First-principles data

We ran r2SCAN+rVV10 on SnMe(NMe2)3 adsorbed on hydroxylated α-Al2O3(0001), with 15.3 bridging OH per nm² (non-dissociative adsorption, θ = 0.73 nm⁻²) and found that its substrate deformation energy E_def,sub is 0.16 eV, its deformation energy of the adsorbate is 0.26 eV, its ΔE_int of the deformed adsorbate and slab is -1.53 eV and its nonlocal vdW term of the adsorption energy is -0.65 eV. When ZrCp(NMe2)3 adsorbed on Si(100)-(2×1), with one Cl on each dimer atom (coverage 0.85 per nm², intact) is calculated with RPBE-D3//r2SCAN+rVV10 (remark: not checked against measurements; the gap nearly closes, so it's sensitive to the cell and method), the adsorption energy (negative if bound) is -0.57 eV. We ran rev-vdW-DF2//r2SCAN+rVV10 on an inhibitor layer of hexafluoroacetylacetone (enol) (bound by Hhfac + OH* → C5HO2F6* + H2O) on a-SiO₂ with an OH site density of 4.1 sites/nm² (1.45 nm² of surface per supercell) (remark: r2SCAN+rVV10 missed its lab check on layers' densities and losses; one patch of a glass that a learned potential made; the full layer is unfavourable at 200 °C and 100 Pa; the slab has a lower form; this layer may not form) and found that its reaction energy per molecule for raising the grafting density from 2.1 to 2.8 nm⁻² is 0.60 eV and its reaction energy per molecule for raising the grafting density from 2.8 to 3.4 nm⁻² is 1.19 eV. We ran DFT (PBEsol) on the Mn(Au) defect in gold (Au) and found that its on-site magnetic moment of the solute is 4.0 Bohr magnetons and its defect-induced magnetic moment change ΔM is 4.4 Bohr magnetons. We ran PBEsol ΔSCF on r2SCAN+rVV10 geometries on a surface In atom (bonded to 4 O, and to 2 F of the adsorbate; 1.3 Å below the adsorbate-free surface's top heavy atom) beside intact adsorbed WF6 on InGaZnO₄ (amorphous, 6.9 surface OH per nm²) (adsorption density 0.86 nm⁻²) (remark: its lab check passed, but had no case like this; one small patch, and a learned potential made the glass; the surface is metastable, as it has a lower form; a bond of the surface opens) and found that its In 3d5/2 BE shift from the substrate signal is 0.75 eV. We ran transition-state theory on rev-vdW-DF2//r2SCAN+rVV10 on the reaction Ru(tmm)(CO)3 → Ru(tmm)(CO)2* + CO* (Ru(tmm)(CO)3 = tricarbonyl(trimethylenemethane)ruthenium) at a full inhibitor layer of 2,2,6,6-tetramethyl-3,5-heptanedione (enol) (bound by Hthd → C11H19O2* + ½ H2; 1.3 per nm²), less one molecule per cell, on pristine Cu(111) (cell footprint 1.48 nm², gas pressure set to 10 Pa) (remark: not checked against measurements; an unconfirmed saddle; the inhibitors move aside, over an unknown barrier; with estimated vibrations) and found that its Arrhenius activation energy of the reaction from the adsorbed state at 250 °C is 0.52 eV, its decadic logarithm of the rate coefficient in s⁻¹ for reaction out of the adsorbed state at 250 °C is 8.1, its log10(k_−1/s⁻¹) for the reverse step at 250 °C is 3.6 and its log10 of the gross forward rate per site in s⁻¹ at 250 °C, not corrected for the reverse reaction is 1.6. We ran scalar-relativistic LDA on the isolated neutral Sr–Ag diatomic system (lowest-energy state found, with respect to the isolated atoms) (remark: not checked against measurements) and found that its interaction energy at a separation of 0.7 Å is 885.4 eV, its interaction energy at a separation of 0.8 Å is 535.3 eV, its interaction energy at a separation of 0.9 Å is 322.7 eV, its interaction energy at a separation of 1 Å is 198.5 eV, its interaction energy at a separation of 1.1 Å is 125.2 eV and its interaction energy at a separation of 1.2 Å is 80.47 eV. We ran hybrid DFT (HSE06) on the Hf(Ga) defect in CuAu-ordered AlGaAs₂ (chemically ordered alloy) and found that its dNN(Hf–As) at q = +1 is 2.59 Å, its Hf displacement from the ideal lattice site, charge state +1 is 0.03 Å, its dNN(Hf–As) at q = 0 is 2.58 Å and its Hf displacement from the ideal lattice site, charge state 0 is 0.05 Å. When the reaction (CH3)3CNH2* → (CH3)3CNH* + H* on Mo(321) is calculated with harmonic transition-state theory on r2SCAN+rVV10//rev-vdW-DF2 (remark: the same calculation in rev-vdW-DF2 missed its lab check on barriers), the log10 of the rate constant of the forward reaction in s⁻¹ at 200 °C is 7.2, the log10 of the rate constant of the forward reaction in s⁻¹ at 300 °C is 8.3, the log10 of the rate constant of the forward reaction in s⁻¹ at 400 °C is 9.1, the 300 °C reverse rate constant per site at unit coverages, log10(k/s⁻¹) is -4.7 and the reactive sticking coefficient at 300 °C (log10) is 0.0. When a Zn atom (bonded to 4 O; 3.37 Å from the defect) at interstitial H (charge -1; as H on metal; nearest metals Zn at 1.6 Å, In at 2.1 Å, Zn at 2.6 Å, Zn at 3.2 Å and Zn at 3.2 Å) in amorphous In-Zn oxide (In:Zn = 1:5) is calculated with HSE06 on r2SCAN geometries (remark: such values missed their lab check; a learned potential made the glass; usually not the lowest form at this charge), the electric quadrupole interaction constant C_Q(⁶⁷Zn) is -17.1 MHz. We ran RPBE//rev-vdW-DF2 on HiPr-amd adsorbed on Al-terminated θ-CuAl2(001) (HiPr-amd: N,N'-diisopropylacetamidine) (remark: the same calculation in rev-vdW-DF2 missed its lab check) and found that its adsorption energy E_ads (negative = bound) is -0.01 eV and its reaction energy to form it from the gases CH₄, NH₃ and H₂ is 8.24 eV. When one impact of a neutral 6.8 eV Xe atom on bare Pt(111) (incident at 30° from the normal, on a line that passes 1.75 Å from Pt at the top and 1.50 Å from Pt at the top, slab at 0 K, depths below the host's highest atom, negative above it) is calculated with r2SCAN molecular dynamics (remark: one trajectory, not a mean), the kinetic energy of the substrate at t = 1.3 fs is 0.00 eV, the kinetic energy of the substrate at t = 24 fs is 0.00 eV, the kinetic energy of the substrate at t = 44.4 fs is 0.00 eV, the kinetic energy of the substrate at t = 64.9 fs is 0.00 eV, the kinetic energy of the substrate at t = 86.4 fs is 0.09 eV and the kinetic energy of the substrate at t = 96.3 fs is 0.37 eV. When the isolated neutral Ti–Bi diatomic system (stationary Bi atom bombarded by Ti at the stated lab energy, classical treatment, repulsive wall only, lowest state found) is calculated with scalar-relativistic r2SCAN (remark: not checked against measurements), the nuclear stopping cross section at 123 eV is 189 eV Å², the nuclear stopping cross section at 369 eV is 347 eV Å², the nuclear stopping cross section at 1229 eV is 617 eV Å² and the nuclear stopping cross section at 3687 eV is 981 eV Å². When the isolated neutral Co–Pb diatomic system (lowest-lying state found, unrestricted orbitals) is calculated with scalar-relativistic LDA (remark: unlike r2SCAN's), the Nα − Nβ at R = 0.4 Å is 1 and the Nα − Nβ at R = 1.2 Å is 1. We ran hybrid DFT (HSE06) on the Auᵢ defect in zirconia (ZrO₂) in Pca2₁, No. 29 (remark: a lower state may be missing; the carriers may be the host's own; the guest may have taken a host atom's site; a further charge may be stable; this method missed its lab check) and found that its lowest thermodynamically stable charge state is -1 e. When the reaction Ru(dmbd)(CO)3* → Ru(CH3C(CH2)C(CH2)CH2)(CO)3* + H* on Ru/Si-terminated CsCl-type RuSi(110) (dmbd: 2,3-dimethylbutadiene) is calculated with harmonic transition-state theory on rev-vdW-DF2 (remark: this method missed its lab check on barriers), the log10 of the rate constant of the forward reaction in s⁻¹ at 200 °C is 2.5, the log10 of the rate constant of the forward reaction in s⁻¹ at 300 °C is 4.2, the log10 of the rate constant of the forward reaction in s⁻¹ at 400 °C is 5.5, the 300 °C reverse rate constant per site at unit coverages, log10(k/s⁻¹) is -4.4 and the reactive sticking coefficient at 300 °C (log10) is -6.6. We ran ωB97X-D3(BJ) on gaseous SbH2F⁻ (doublet, anion of: fluorodihydridoantimony) and found that its shortest Sb–H bond length (central atom to ligand) is 1.712 Å, its longest Sb–H distance from the central atom to a ligand is 1.810 Å, its R_Sb–F is 2.185 Å, its smallest F–Sb–H valence angle is 82 degrees, its widest angle at antimony between Sb–F and Sb–H bonds is 139 degrees and its H-Sb-H bond angle is 85 degrees. We ran r2SCAN with semicore states on a Ga atom (bonded to 4 O at 1.84 to 1.88 Å) in amorphous phase of In-Ga-Zn-O with 2:1:2 cation stoichiometry (melt-quench model no. 4, without defects) (remark: such values missed their lab check; a learned potential made the glass) and found that its ⁷¹Ga quadrupole coupling C_Q (eQV_zz/h) is 26.6 MHz. When a C atom (in C3H9AlNO; bonded to H, O and 2 C) of the adsorbed product of the step N-AlMe(OiPr)* + NH3 → N-Al(NH2)(OiPr)* + CH4 (earlier: AlMe2(OiPr) monomer binds at N-H and loses Me as CH4) on AlN (10-10) face with all top aluminum sites singly occupied by NH₂ and all top nitrogen sites singly occupied by hydrogen (adsorption density 1.08 nm⁻²) is calculated with PBEsol ΔSCF on r2SCAN+rVV10 geometries (remark: its lab check passed, but had no case like this; the product may have lower forms), the C 1s BE (vs. E_vac of the adsorbate-free surface, one-point calibration to experiment) is 290.91 eV. When [VCl₂(H₂O)₄]⁺(aq) (triplet state, octahedral geometry) is calculated with B3LYP-D4/C-PCM with no outer waters, the shortest V–Cl bond length is 2.338 Å, the longest bonded V–Cl distance is 2.343 Å, the shortest V–OH2 bond length is 2.048 Å and the length of the longest vanadium–water bond is 2.067 Å. We ran PBEsol ΔSCF on HSE06 geometries on a Si atom (bonded to 3 Si at 2.35 to 2.38 Å; 0.0 Å from the defect's centre; 0.4 Å into the Si from the Si/SiO2 interface at the channel's upper face) at a Si dangling bond (backed by three Si) (charge -1; 0.4 Å into the Si from the Si/SiO2 interface at the channel's upper face) in a stack of HfO2/SiO2 on Si(001) (model 2) (remark: atoms' shifts narrowly missed their lab check; one small model of the interface; the frozen core made Si's shifts 12% too large in test molecules) and found that its Si 2p BE shift vs. the same atom without the defect is -1.21 eV, its initial-state contribution to the Si 2p core-level shift relative to the same atom without the defect is -0.95 eV and its final-state contribution to the Si 2p core-level shift relative to the same atom without the defect is -0.26 eV. We ran DFT (r2SCAN) on an O atom (bonded to 1 Ga and 3 Zn; 2.83 Å from the defect) at interstitial H (charge -1; as H on metal; nearest metals Zn at 1.7 Å, Zn at 1.8 Å, Zn at 2.4 Å, Zn at 2.6 Å and Zn at 2.6 Å) in amorphous In-Ga-Zn oxide (In:Ga:Zn = 1:1:4) (remark: not checked against measurements; a learned potential made the glass; usually not the lowest form at this charge; without the cell's charged background, about 0.2 eV higher per unit of positive charge; with the core hole its sign may differ) and found that its initial-state O 1s core-level binding energy shift relative to the O average in the defect-free film is 0.22 eV and its O 1s binding energy shift in the initial-state approximation, relative to the same atom without the defect is 0.20 eV. We ran r2SCAN+rVV10 on zinc-blende Al₀.₆₇Sc₀.₃₃N doped with 12.5% Be on the cation sublattice and compensated by 4.17% vacancies on the N sublattice (stress-free, Al₂₆Sc₁₆Be₆N₄₆ SQS supercell, one configuration) and found that its cell volume divided by the number of cation sites is 22.86 Å3. When a nearest-neighbor Mg(Ga)–Fᵢ pair in gallium nitride (GaN) (global-minimum configuration found for each charge state) is calculated with hybrid DFT (HSE06) (remark: not checked against measurements), the variation in defect formation energy with Fermi level at the top of the valence band, charge state -2, isotropic volume change of -1.5% is 223 meV, the variation in defect formation energy with Fermi level at the top of the valence band, charge state -2, isotropic volume change of +1.5% is -220 meV, the change in defect formation energy at -2% biaxial strain in the (001) plane for charge state -2, with the Fermi level at the VBM is 310 meV, the change in defect formation energy at +2% biaxial strain in the (001) plane for charge state -2, with the Fermi level at the VBM is -620 meV, the change in defect formation energy at -1% strain under uniaxial stress along [100] for charge state -2, most favorable orientation, Fermi level at the VBM is -22 meV and the change in defect formation energy at +1% strain under uniaxial stress along [100] for charge state -2, most favorable orientation, Fermi level at the VBM is -135 meV.